CaMnF6 in Fm-3m by BEEF-vdW -> maximum local spin moment 2.720 μB
Ta4C2SiGe in P-6m2, neutral point defect Ge_Si, 32-atom cell by PBEsol -> near-Fermi-level density of states (DOS, window half-width ≈ 0.4 eV) 0.345 states/eV per atom
CaPd2PAs in I4mm by PET-OMat-S (machine-learned potential) -> lowest optical-branch frequency at the BZ center (negative for an imaginary mode) 63.15 1/cm
rock-salt NbC in Fm-3m by PBEsol -> near-Fermi-level density of states (DOS, window half-width ≈ 0.4 eV) 0.360 states/eV per atom
UPd2Al3 in P6/mmm, neutral point defect V_Al, 36-atom cell by PBEsol (remark: not the ground state) -> average outward breathing displacement of the defect's nearest neighbours -0.177 Å, maximum displacement of a host atom from its unrelaxed position 0.411 Å
mullite-type Bi2Fe4O9, point defect Cd_Bi, 1 in 4 by SOGGA (remark: not the ground state; doubtful: it includes the strain energy of another functional's geometry) -> substitution energy E_sub 1.15 eV
InGaBi2 in C2/m by r2SCAN -> near-Fermi-level density of states (DOS, window half-width ≈ 0.2 eV) 0.411 states/eV per atom
Ta2NbVN4 in Pmm2, neutral point defect Vac_Nb, 32-atom cell, from the pure elements by HSE06 (remark: doubtful: it includes the strain energy of another functional's geometry) -> defect formation enthalpy ΔHf 4.76 eV
YGe3(100) surface in Cmcm, 4.0 Å film by r2SCAN -> surface energy 0.93 J/m2
Ga3P2As in P3m1, Ge substituting for Ga (site 4 of 6), 1 in 18 by PBEsol -> substitution energy E_sub 1.40 eV
Sc4Se3S in Cmmm, point defect B_Se (site 2 of 2), 1 in 12 by HSEsol -> near-Fermi-level density of states (DOS, window half-width ≈ 0.4 eV) 0.370 states/eV per atom
CoAl3(0001) surface in P63/mmc, 11.2 Å film by PBEsol -> near-Fermi-level density of states (DOS, window half-width ≈ 0.2 eV) 0.593 states/eV per atom
Pd4NiIn5 in P4/mmm by LDA -> computed band-gap energy 0.00 eV
Sc2MoMn(110) surface in P4mm, 8.5 Å film by HISS (remark: doubtful: it includes the strain energy of another functional's geometry) -> surface energy 1.78 J/m2
Mg2CuAl, (0001) film, about 13 Å thick (on the ordered crystal's own axes), with Cd for the outermost Mg by PBEsol -> near-Fermi-level density of states (DOS, window half-width ≈ 0.2 eV) 0.369 states/eV per atom
CdSnAsSb(11-20) surface in R3m, 8.9 Å film by MS-PBEl -> E_vac − E_VBM 4.71 eV
MgCd2Cl6 in C2/m, sheet, 1 layer by r²SCAN+D3(BJ) -> formation energy from the elements -1.63 eV per atom
TlFeBr3(001) surface in Pnma, 7.5 Å film by r2SCAN -> magnetic moment per atom 0.80 μ_B/atom
Fe3Pt2Ni in P4/mmm by EAM (force field) -> atomic volume 12.2 Å³/atom
LaCu2GaSn(100) surface in P4/nmm, 10.9 Å film by HISS (remark: doubtful: it includes the strain energy of another functional's geometry) -> surface energy 1.29 J/m2
Ag2WSe4, vanadium-for-W substitution in a sheet, 1 in 4 by HSE06 -> computed widest gap in the density of states around EF 1.345 eV, maximum local spin moment 0.124 μB
Rh7Co in Fm-3m, point defect Ag_Rh (next to 12 Rh), 1 in 28 by r2SCAN (remark: not the ground state) -> cell parameter a 7.582 Å, average bond length at the dopant site (12 nearest neighbors) 2.727 Å, change in cell volume per atom 0.851 %
Al2BP2As in P3m1 by HSE06 -> CBM effective mass 0.34 m_e
Ti13Ni2 in P-1 by PET-OMat-S (machine-learned potential) -> VRH shear modulus G 32.44 GPa, modulus of elasticity (Hill average) 88.63 GPa, Poisson's ratio (Voigt–Reuss–Hill average) 0.366, polycrystalline P-wave velocity 5.519 km/s, polycrystalline transverse sound velocity 2.538 km/s, Debye temperature ΘD from the average sound velocity 336.1 K